According to GGA-PBEsol, PtRh2Ni3Al6 (space group Pmm2) (+3% biaxial strain in the (100) plane) has a longest distance from Rh to its first shell of neighbours of 3.122 Å and a strain normal to the (100) plane of -2.905 %.